First-principles data

Ta4Ti3C7 in Cm, -3% biaxial strain in the (001) plane, other dimensions held by SevenNet-0 (machine-learned potential) -> strain-induced change in total energy 42.31 meV/atom, avg. in-plane stress (+ = tension) -22.69 GPa
zinc indium selenide (ZnIn2Se4) in I-4, tetragonal, +0.75% biaxial strain in the (001) plane by r2SCAN -> strain-induced change in total energy 0.488 meV/atom, avg. in-plane stress (+ = tension) 0.376 GPa
Cs2RbBiF6 in Fm-3m, +0.8% biaxial strain in the (001) plane by PET-OMat-S (machine-learned potential) -> strain-induced change in total energy 0.592 meV/atom, avg. in-plane stress (+ = tension) 0.469 GPa
Sc5InAlN7 in Cm, monoclinic, -0.8% biaxial strain in the (001) plane by PET-OMat-S (machine-learned potential) -> strain-induced change in total energy 2.013 meV/atom, avg. in-plane stress (+ = tension) -3.572 GPa
cubic BZO in Pm-3m, cubic, -2.25% biaxial strain in the (001) plane, other dimensions held by CHGNet 0.3.0+D3(BJ) (machine-learned potential) -> strain-induced change in total energy 19.61 meV/atom, avg. in-plane stress (+ = tension) -9.783 GPa
Hf3Nb5N8 in Fmm2, orthorhombic, +1.5% biaxial strain in the (001) plane by PBEsol -> strain-induced change in total energy 9.253 meV/atom, avg. in-plane stress (+ = tension) 9.310 GPa
Mg2Cd3HgTe6 in Cm, monoclinic, +3% biaxial strain in the (100) plane, other dimensions held by PBE (remark: doubtful) -> strain-induced change in total energy 13.43 meV/atom
ScInGa2O6 in R3, rhombohedral, +3% biaxial strain in the (0001) plane by PBE (remark: doubtful) -> strain-induced change in total energy 21.49 meV/atom